Formula  System  Theory  Remark  Result
gas-phase reaction Se(OtBu)2 → Se(OtBu) + OtBu  -  ωB97M-V//PBE0-D3(BJ)  not checked against measurements  bond dissociation energy at 298 K (as an enthalpy) 242.9 kJ/mol; ΔrG (298 K, 1 bar) 183 kJ/mol; ΔrG (500 K, 1 bar) 141 kJ/mol; ΔrG (700 K, 1 bar) 98 kJ/mol
gas-phase reaction Si(NMe2)3(Me-amd) → Si(NMe2)2(Me-amd) + NMe2  Me-amd: N,N'-dimethylacetamidinato  PBE0-D3(BJ)  not checked against measurements  bond dissociation energy at 298 K (as an enthalpy) 335.9 kJ/mol; ΔS(298 K, 1 bar) for the reaction 210 J/(mol K)